Computed values

| Formula | Case | Theory | Remark | Result |
|---|---|---|---|---|
| [NiI(H₂O)₅]+ (solvent: water) | octahedral, spin multiplicity 3 | B3LYP-D4/C-PCM with no outer waters | - | O-H bond length of the most positive H 0.972 Å; zero-point energy 325.8 kJ/mol; coordination number of Ni 6 |
| amorphous GaZnO_x (Ga/Zn = 2/1) | O atom (bonded to 3 Ga at 1.84 to 1.87 Å), defect-free quenched configuration #1 | LAK on r2SCAN geometries | such values missed their lab check; a learned potential made the glass | quadrupole coupling C_Q of ¹⁷O 5.53 MHz |